Calculated properties

| Compound | Space group | Case | Functional | Remark | Result |
|---|---|---|---|---|---|
| C | Fd-3m | N on C's site next to a vacancy of C, charge -2, nearly C3v symmetry | HSE06 at r²SCAN's lattice | - | mean distance from N to 3 C neighbours (for the defect's N) 1.467 Å |
| two H sitting in one O vacancy of amorphous In-Ga oxide having In:Ga = 1:1 | - | avg. over sites | r2SCAN | a learned potential made the glass; not checked against measurements | lowest single-hop barrier (charge 0, H moves among the metals) 1.06 eV |
| nickel disilicide | Fm-3m | Be interstitial migration | optB86b-vdW on r²SCAN geometries | not checked against measurements | migration barrier (in all three dimensions) 0.77 eV; solution energy at the highest saddle (against bulk Be) 3.17 eV |
| low-density a-InGaZnO4 (ρ = 4.75 g/cm³) | - | Ga atom (bonded to 4 O; 3.83 Å from the defect) at an O vacancy holding one H (charge +1; as H on metal; the missing O was bonded to 2 In and 1 Ga; nearest metals Ga at 1.7 Å, In at 2.2 Å, In at 2.3 Å, Ga at 3.0 Å and Zn at 3.1 Å) | r2SCAN | such values missed their lab check; a learned potential made the glass | quadrupole coupling C_Q of ⁷¹Ga 13.6 MHz; field-gradient asymmetry η 0.47 |
| HF2⁻ attack, with NH4⁺ present, on the Si-O bond of the BSG cluster Si(OH)3-OB(OH)2 in water | - | microsolvated by 3 additional H2O, c(preassociated etchant) = 1 mol/L, associative path | ωB97M-V/C-PCM//B3LYP-D4 | this method missed its lab check; the change with temperature is unreliable | log10 of the Eyring rate per bond in s⁻¹ (80 °C, 1 mol/L of preassociated etchant) 5.2 |
| amorphous InTaO_x with In/Ta = 5/1 (atomic ratio) | - | - | r2SCAN | a learned potential made the glass; not checked against measurements | share of linked metal-oxygen polyhedra that share a corner 68 %; share of linked metal-oxygen polyhedra that share an edge 30 %; share of linked metal-oxygen polyhedra that share a face 1 % |
| NF3(ads) on freestanding ML-WS2 | - | coverage 0.72 × 10¹⁴ cm⁻², molecular state | rev-vdW-DF2//r²SCAN+rVV10 | not checked against measurements | adsorption energy (negative if bound) -0.15 eV |
| amorphous In-Zn mixed oxide with a molar In-to-Zn ratio of 1:1 | - | Zn atom (bonded to 4 O; to 5 O without the defect; 2.21 Å from the defect) at an O vacancy (charge +2; the missing O was bonded to 3 In and 1 Zn; nearest metals In at 2.0 Å, Zn at 2.2 Å, In at 2.4 Å, In at 2.5 Å and In at 3.5 Å) | HSE06 on r²SCAN geometries | such values missed their lab check; a learned potential made the glass | quadrupole coupling C_Q of ⁶⁷Zn 21.1 MHz |
| monoclinic gallium oxide | - | H–O defect pair (H_i–O_i), total spin moment of 1 μB in the +2 charge state and 0 μB in the +1 charge state | HISS | the pair isn't bound at some charges; such barriers missed their lab check, and real ones can be far lower | classical capture barrier from the configuration-coordinate curves (electron capture at charge +2) 0.59 eV; Marcus capture barrier (electron capture at charge +2) 0.69 eV |
| bare (001) face of tetragonal-phase SrTiO3, terminated by a SrO plane | - | etch step SF4(g) → F (on 2 Sr) + F (on 3 Sr and 1 Ti) + SF2 (on 2 O and 2 Sr), with the surface's Ti-O, Sr-O and Sr-O parted (SF4 breaking its S-F bond), lateral cell area of 1.21 nm² | HSE06-D3(BJ)//r²SCAN+rVV10 | not checked against measurements; the path starts from an adduct; the saddle covers only a later part of the step | activation barrier (from the start of the path) 0.05 eV; transition-state energy (relative to the separated reactants) -2.66 eV |
| amorphous In-Zn mixed oxide with a molar In-to-Zn ratio of 2:1 | - | Zn atom (bonded to 3 O; to 4 O without the defect; 2.95 Å from the defect) at interstitial H (charge -1; as a hydroxyl; nearest metals Zn at 2.5 Å, Zn at 2.6 Å, In at 2.7 Å, In at 2.8 Å and In at 2.9 Å) | r2SCAN | not checked against measurements; a learned potential made the glass; metals trap two of the electrons, and in HSE06 such forms are almost never as stable as charge +1; includes a lasting rearrangement of the glass; without the cell's charged background, about 0.2 eV higher per unit of positive charge; with the core hole its sign may differ | initial-state Zn 1s binding-energy shift (relative to its element's mean in the defect-free film) 0.87 eV; initial-state Zn 1s binding-energy shift (relative to the same atom without the defect) 0.61 eV |
| a shorted capacitor of polar (Pca21) Hf0.5Zr0.5O2 (001) between RuAl(110) electrodes | - | 8 cation planes thick, ordered alloy, CsCl-type RuAl strained to fit the film, abrupt single-domain model, polarization counted from cubic fluorite, with 1/2 F added for each outermost cation at its top interface | PBEsol with a finer k-mesh on r²SCAN+rVV10 geometries | not checked against measurements | energy difference between the polarities (polarized up minus down) -0.34 J/m² |
| amorphous In-Ga-Zn oxide (In:Ga:Zn = 2:3:1) | - | In atom (bonded to 7 O; 2.60 Å from the defect) at interstitial H (charge -1; as a hydroxyl; nearest metals Zn at 2.2 Å, In at 2.4 Å, In at 2.6 Å, In at 2.8 Å and Ga at 3.3 Å) | r2SCAN | not checked against measurements; a learned potential made the glass; metals trap two of the electrons, and in HSE06 such forms are almost never as stable as charge +1; without the cell's charged background, about 0.2 eV higher per unit of positive charge; with the core hole its sign may differ | initial-state In 1s binding-energy shift (relative to its element's mean in the defect-free film) -0.21 eV; initial-state In 1s binding-energy shift (relative to the same atom without the defect) -0.11 eV |
| first transition state of Sn-O bond breaking in the aqueous etching of SnO2 by H3PO4 (modeled with the Sn(OH)3-OSn(OH)3 cluster) | - | 6 further explicit waters, etchant at 1 mol/L, a path on which the metal first binds the new group; at this point: Sn-O forms | ωB97M-V/SMD//B3LYP-D4 | - | Sn-O Wiberg bond order (bond to the leaving group) 0.48; intrinsic atomic orbital charge on the central Sn 1.98 e; intrinsic atomic orbital charge on the leaving O -0.84 e; Sn-O Wiberg bond order (forming bond) 0.05 |
| wurtzite AlN alloyed with Zn and Sn at 12.5% and 12.5% of the cation sites, respectively | - | zero stress, one Al36Zn6Sn6N48 SQS supercell, best unconstrained minimum-energy path found for switching 48 f.u. | r²SCAN+rVV10 | - | volume per cation site (at the transition state) 22.59 Å³; c/a ratio (at the transition state) 1.616; calculated band gap (at the transition state) 1.65 eV |
| perovskite CaTiO3 with 2 In substituting for Ti and 1 O vacancy per 8 formula units | - | stress-free P1 cell, most stable ordering found, pseudocubic frame with a ≤ b ≤ c | PBEsol | not checked against measurements; includes local shifts around the defects | mean polar displacement of Ti along a 0.040 Å; mean polar displacement of Ti along b 0.055 Å; mean polar displacement of Ti along c 0.006 Å |